First-principles data

r2SCAN+D3(BJ) gives ordered Ba0.5Sr0.5MgSe0.5S1.5 (Pmm2, No. 25) a volume per atom of 24.8 A^3/atom. DFT-LDA gives LaInS2 (R-3m) (remark: without LO-TO splitting) a top zone-centre optical mode of 237 1/cm. DFT (r2SCAN) predicts that barium gold phosphide (Ba2AuP) (R3m, No. 160) has an E_f of -1.03 eV per atom. hybrid DFT (HSE06) predicts that calcium zinc oxide (CaZnO2) (Pnma, No. 62) has a computed band gap of 3.75 eV. DFT (r2SCAN) gives strontium silver zinc germanide (SrAgZnGe2) (I-4m2, No. 119) a density of states within about 0.2 eV of the Fermi energy of 0.211 states/eV per atom. OFR2 predicts that scandium tantalum carbide (ScTaC2) (R3m, No. 160) has a volume per atom of 12.1 A^3/atom. DFT (r2SCAN) gives Sc2S2Te (Immm, No. 71) (+4.5% biaxial strain in the (100) plane, other dimensions held) an average nearest-neighbour interatomic distance of 2.655 Å, a d_min(S–first shell) of 2.574 Å and a distance from S to its farthest first-shell neighbor of 2.701 Å. vdW-DF2 predicts that orthorhombic CuGeO3 (+0.5% biaxial strain in the (001) plane) (remark: not the ground state) has a maximum local spin moment of 0.058 Bohr magnetons.